{"formula": "AlLiC", "sg": "Pnma", "case": "(011) surface", "xc": "r2SCAN+rVV10", "ionisation energy [eV]": 3.15}